Calculated properties

## an SnS-type monolayer of GeSe, at +4% biaxial strain, uniform polarization reversal at fixed lattice, s is the path length over all atoms
r2SCAN+rVV10 results
remark: not checked against measurements
ΔE at s = 0.21 Å relative to the starting configuration: 74.8 meV per 4-atom cell
ΔE at s = 0.5 Å relative to the starting configuration: 341.9 meV per 4-atom cell
ΔE at s = 0.74 Å relative to the starting configuration: 471.8 meV per 4-atom cell
ΔE at s = 1.09 Å relative to the starting configuration: 303.4 meV per 4-atom cell
ΔE at s = 1.4 Å relative to the starting configuration: 208.0 meV per 4-atom cell

## gallium arsenide (GaAs) in #216, As substituting for Ga at the core of the As-core 90° Shockley partial, Burgers vector 1/6⟨112⟩, line along ⟨110⟩, glide plane (111), core structure: glide set, with the double-period reconstruction, one defect per 16.0 Å of line
r2SCAN meta-GGA results
remark: this method missed its lab check in Si
binding energy to the dislocation in charge state 0 (positive = attractive): 1.14 eV

## a-Ga-Zn-O (cation ratio Ga:Zn = 1:5), O atom (bonded to 1 Ga and 2 Zn; 3.91 Å from the defect) at an O vacancy (charge 0; the missing O was bonded to 1 Ga and 2 Zn; nearest metals Ga at 1.6 Å, Zn at 1.6 Å, Zn at 1.7 Å, Zn at 3.2 Å and Ga at 3.3 Å)
r2SCAN meta-GGA results
remark: such values missed their lab check; a learned potential made the glass
¹⁷O C_Q: 3.90 MHz
EFG tensor asymmetry: 0.65

## amorphous SiO2 with 4.1 OH per nm², inhibitor layer of p-toluidine (bound by toluidine + OH* → C7H8N* + H2O), 1.45 nm² cell
optB88-vdW//r2SCAN+rVV10 results
remark: r2SCAN+rVV10 missed its lab check on layers' densities and losses; one patch of a glass that a learned potential made; the full layer is unfavourable at 200 °C and 100 Pa; the slab has a lower form; this layer may not form
reaction energy per added molecule from 2.8 to 3.4 per nm²: -0.07 eV
reaction energy per added molecule from 3.4 to 4.1 per nm²: 0.81 eV

## gas-phase reaction TeH(hmds) → TeH + hmds, hmds: bis(trimethylsilyl)amido
CCSD(T)//PBE0-D3(BJ) results
remark: not checked against measurements; spin-orbit coupling is treated only roughly
BDE_298: 234.5 kJ mol⁻¹

## Ni2CuSn in Fm-3m, r2SCAN structure
LAK + Boltzmann transport with a constant mean free path results
remark: not checked against measurements; the lattice has imaginary phonons at 295 K in one or more functionals
transverse orbital magnetoresistance Δρ/ρ at Bλ = 100 T nm (averaged over three axes): 0.60 %
transverse orbital magnetoresistance Δρ/ρ at Bλ = 1000 T nm (averaged over three axes): 16 %
longitudinal orbital MR (three-axis average, field × mean free path = 100 T nm): 0.13 %
longitudinal orbital MR (three-axis average, field × mean free path = 1000 T nm): 4.4 %

## the gas-phase dissociative ionization e⁻ + InHBr2 → InHBr⁺ + Br + 2 e⁻
ωB97M-V//ωB97X-D3(BJ) results
remark: not checked against measurements
reaction threshold energy from thermochemistry at 0 K: 10.59 eV

## gas-phase reaction HfCpCl3 + cyclo[CH2SiH2CH2SiH2] → Hf(CH2SiH2CH2SiH2(cyclo[CHCHCHCHCH]))Cl3, second reactant: a molecular model of a carbosilane ring of two Si; surface modeled: a low-k organosilicate
transition-state theory with Eckart tunneling on ωB97M-V//ωB97X-D3(BJ) results
remark: not checked against measurements; another of the model's groups binds in the highest saddle, which may lie too low
log10 of the per-collision reaction probability at 100 °C in the high-pressure limit: -36.9
log10 of the per-collision reaction probability at 200 °C in the high-pressure limit: -30.5
log10 of the per-collision reaction probability at 300 °C in the high-pressure limit: -26.4
log10 of the per-collision reaction probability at 400 °C in the high-pressure limit: -23.4

## the gas-phase ion-pair formation e⁻ + AlCl(OH)2 → AlCl(OH)⁺ + OH⁻ + e⁻
r2SCAN-D4//ωB97X-D3(BJ) results
remark: not checked against measurements
reaction threshold energy from thermochemistry at 0 K: 11.34 eV

## gaseous BiS⁻, triplet, anion of: bismuth monosulfide
ωB97X-D3(BJ) results
Hirshfeld charge of the bismuth atom: -0.37 e
Hirshfeld charge of the sulfur atom: -0.63 e
Hirshfeld atomic spin population of bismuth: 1.56
Hirshfeld atomic spin population of sulfur: 0.44

## amorphous SiN:H network in which H makes up 20% of the atoms (Si44N62H26 cell), one He atom, site of lowest insertion energy in one supercell, nearest atom of the unperturbed glass 2.98 Å from its center, tightest contact He–H 2.98 Å
r2SCAN+rVV10 results
remark: not checked against measurements; the glass is a bond-switching model
solution energy (relative to the free gas, negative if bound): -0.04 eV
E_sol(with ZPE) − E_sol(without ZPE): 0.01 eV

## InGaZnO4 in the amorphous phase, In atom (neighbours O at 2.08, 2.14, 2.21, 2.26 and 2.28 Å; H at 1.89 Å; nearest metal Zn at 3.02 Å; 1.89 Å from the defect) at an O vacancy holding two H (charge 0; as two H on metals; the missing O was bonded to 3 In and 1 Zn; nearest metals Zn at 1.9 Å, In at 2.2 Å, In at 2.2 Å, In at 2.3 Å and Zn at 3.0 Å)
r2SCAN ΔSCF results
remark: not checked against measurements; a learned potential made the glass
ΔEB(In 3d) with respect to the pristine-film In average: -0.08 eV

## tetragonal (P42/nmc) phase of HfO2 doped with Al on 12.5% of cation sites, with 3.12% of the O sites vacant for charge compensation, in-plane lattice fixed to the polar phase's (001) plane at 0% biaxial strain, most stable orientation of this phase, one Hf28Al4O62 special quasirandom structure
DFT-LDA results
remark: not checked against measurements; the tetragonal cell is distorted, and is tetragonal only on average
calculated band gap Eg (counting any defect levels): 4.14 eV

## hafnia (HfO2) in #137, Cu-for-Hf substitution (Cu_Hf)
DD-RSH-CAM results
remark: this charge state isn't settled
nearest-neighbour distance dNN of Cu (neighbour: O), charge -2: 1.98 Å
displacement of Cu from the lattice site in charge state -2: 0.29 Å
nearest-neighbour distance dNN of Cu (neighbour: O), charge -3: 2.22 Å
displacement of Cu from the lattice site in charge state -3: 0.04 Å

## the reaction MoOBr4* → MoBr4* + O* on Si-terminated hexagonal MoSi2(10-11)
optB88-vdW//rev-vdW-DF2 results
remark: the same calculation in rev-vdW-DF2 missed its lab check; the surface itself rearranges; only an estimate, as no saddle converged; further bonds break past the saddle
barrier height from the adsorbed reactant to the transition state: 0.48 eV

## cadmoselite (cadmium selenide), La-for-Cd substitution (La_Cd)
r2SCAN+rVV10 with HSE06 band edges + a hydrogenic model with r2SCAN's band mass results
remark: spin-orbit coupling matters here, and is left out; less sure for a partly filled d or f shell; this method missed its lab check
(0/+1) defect level above the top of the valence band: 1.57 eV
(0/+1) defect level below the bottom of the conduction band: 0.02 eV

## initially bare monoclinic ZrO2(-111), after adsorbing 10.5 HBr per nm², 1.33 nm² cell
rev-vdW-DF2//r2SCAN+rVV10 results
remark: a rebuilt layer, which a real surface needn't reach
ΔE_vac vs. the unmodified surface (referenced to the potential deep in the slab): 1.54 eV

## Co at the Σ7 (111) twist grain boundary in fcc Cu, substitutional at Cu site, 2.58 solute atoms/nm²
PBEsol + Landauer transport results
remark: the same calculation in r2SCAN missed its lab check on pure metals' clean boundaries; the solute hardly binds there; the solute's site lies off the boundary plane; the solute changed the boundary's structure; the functionals differ widely on the added resistance; what a magnetic solute adds depends strongly on the functional; may not be converged
solute contribution to the specific grain boundary resistance: 0.221 fΩ m²
resistance-area product: 0.327 fΩ m²
average probability of electron reflection: 26.7 %
G/A (Landauer): 0.8168 ×10¹⁵ S/m²

## InTaS2 in #187, r2SCAN lattice parameters and atomic positions
PBEsol + Boltzmann transport with a constant mean free path results
remark: the same calculation in r2SCAN missed its lab check; a component's sign depends on the scattering that is assumed; so anisotropic that a polycrystal's value can lie far from the mean
low-field Hall coefficient R0 for H ∥ a at T = 295 K: 5.80 ×10⁻¹⁰ m³/C
ordinary Hall resistivity per unit field ρH/B at 295 K for weak B along c (negative for electron-like conduction): 1.24 ×10⁻¹⁰ m³/C
ordinary RH at 295 K (low-field limit, directional average, negative if electron-like): 4.28 ×10⁻¹⁰ m³/C

## H-covered Si(001)-2×1, band of the bend of H bonded to Ge and Si (the higher in wavenumber of 2 such; one mode per cell) at the reacting site after the step H* + H* → H2(g) (with both atoms from the first of two neighbouring top atoms that aren't dimerised (SiH-H and GeH-H); each site atom also has an outer H), 2.4 nm² cell
r2SCAN+rVV10 results
remark: not checked against measurements; this method's intensities are noisy on Si and Ge, and weak ones by twofold or more; the product may have lower forms
out-of-plane IR intensity per cell: 0.8 km/mol

## non-crystalline In–Ga–Zn oxide with [In]:[Ga]:[Zn] = 2:1:3, Zn atom (bonded to 4 O at 1.96 to 1.98 Å), pristine, quenched model 1
HSE06 on r2SCAN geometries results
remark: such values missed their lab check; a learned potential made the glass
⁶⁷Zn quadrupole coupling C_Q (eQV_zz/h): 33.5 MHz

## the gas-phase dissociative ionization e⁻ + BOCl → BO⁺ + Cl + 2 e⁻
ωB97M-V//ωB97X-D3(BJ) results
remark: not checked against measurements
reaction threshold energy from thermochemistry at 0 K: 18.23 eV

## one Mo atom on free-standing monolayer 1H-MoS2 with a vacancy of one Mo and all its six S neighbours, where it lands
r2SCAN+rVV10 results
net Bader charge of Mo: 0.66 e
μ_Mo (Hirshfeld): 0.00 μB
total magnetization: 0 μB
closest Mo–S distance: 2.40 Å
shortest Mo–Mo interatomic distance: 2.78 Å

## unsupported ultrathin film of alpha-phase Ga2O3 (corundum, R-3c) consisting of 6 cation layers parallel to (0001), indexed in a 5.0 × 5.0 × 13.4 Å basis, double-sided H2O adsorption, 2 per side per 22 Å² cell
LDA on r2SCAN+rVV10 geometries results
remark: the same calculation in r2SCAN+rVV10 missed its lab check
surface energy σ (mean of both faces, relative to the crystal and free H2O at 0 K): -0.86 J m-2
E_ads per H2O on the clean slab (negative if exothermic): -1.447 eV

## Pb solute at the Σ9(221)[1-10] STGB in fcc Au, 1 solute atom per 0.77 nm²
DFT (PBEsol) results
remark: only its sign in r2SCAN was checked against measurements
free-surface minus interface segregation energy per solute atom (Rice-Wang, negative = embrittling), with the solute at its as-cleaved surface site: -0.64 eV

## gaseous CH2ICHO, 10 Pa partial pressure, N2 buffer gas at 100 Pa
unimolecular rate theory on CCSD(T)//PBE0-D3(BJ) results
remark: the same calculation in ωB97M-V missed its lab check on main-group rates; faster routes may be missing
log10 of the upper limit to the total single-step unimolecular decomposition rate in s⁻¹ at 100 °C: -12.9
log10 of the upper limit to the total single-step unimolecular decomposition rate in s⁻¹ at 200 °C: -7.4
log10 of the upper limit to the total single-step unimolecular decomposition rate in s⁻¹ at 300 °C: -3.8
log10 of the upper limit to the total single-step unimolecular decomposition rate in s⁻¹ at 400 °C: -1.4
lower bound on the temperature at which the total one-step unimolecular decomposition rate reaches 0.01 s⁻¹: 370 °C

## reaction cyclo[C(CH2CH3)(Si)CHCHCHCH]* → (EtCp)* + Si* on Ni/Si-terminated NiSi(010) (axes b < a < c)
rev-vdW-DF2 results
remark: not checked against measurements
reaction energy with each species adsorbed separately: -0.48 eV

## hydrogen-covered germanium (111) surface, reaction Si3H8(g) + H* → SiH3* + Si2H6(g) (exchange with a surface group; the two bonds swap partners) at a surface Ge atom, A = 1.25 nm² per surface cell
ωB97M-V//r2SCAN+rVV10 results
remark: not checked against measurements
adsorption energy before reaction, E(adsorbed) − E(separated): -0.40 eV
energy of the separated products relative to the separated reactants: -0.40 eV
E_rxn with the gaseous product still adsorbed, relative to the separated reactants: -0.70 eV
desorption energy of the gas-phase product: 0.30 eV

## Mn at the (11-23)[1-100] symmetric tilt grain boundary in hcp Ru, substituting on the most compressed Ru site, one solute atom per 0.83 nm²
r2SCAN meta-GGA results
remark: this method missed its lab check
segregation energy ΔE_seg from a bulk Ru substitutional site (negative if bound): -0.11 eV

## Cr(CO)6 adsorbate on a clean TiN(100) substrate, undissociated, 0.86 molecules/nm²
vdW-DF2 results
remark: the same calculation in r2SCAN+rVV10 missed its lab check
adsorption energy (negative if bound): -0.91 eV

## gas-phase dissociative ionization e⁻ + CpH → C5H5⁺ (SMILES [C]1=CCC=C1) + H + 2 e⁻, parent molecule: cyclopentadiene
ωB97M-V//ωB97X-D3(BJ) results
reaction threshold energy from thermochemistry at 0 K: 12.95 eV

## gas-phase electron-impact dissociative ionization SiCl2(NiPr2) + e⁻ → Cl⁺ + SiCl(NiPr2) + 2e⁻
PBE0-D3(BJ)//ωB97X-D3(BJ) results
remark: not checked against measurements
reaction threshold energy from thermochemistry at 0 K: 15.84 eV